Computed values

formula; system; functional; remark; result
transition state for diffusion of C into the Si/Ti-terminated C54-TiSi2(131) surface; axes a < b < c, 1.4 C atoms/nm², between its most stable site on the surface and that up to 2.15 Å deep; rev-vdW-DF2; "the highest saddle may be that of a move along the surface; the saddle leads to a state with a displaced host atom"; "height h of C above the top atoms of the bare surface 0.20 Å; shortest C–Si distance 1.84 Å; shortest C–Ti distance 2.06 Å; net charge on carbon (Bader partitioning) -1.99 e"
C at a subsurface interstitial site of Si-terminated ZrSi2(021); axes c < a < b, 1.6 C atoms/nm², most stable site up to 2.58 Å deep; rev-vdW-DF2; a host atom moved far off its site; "height h of C above the top atoms of the bare surface -0.57 Å; shortest C–Si distance 1.86 Å; net charge on carbon (Bader partitioning) -2.23 e"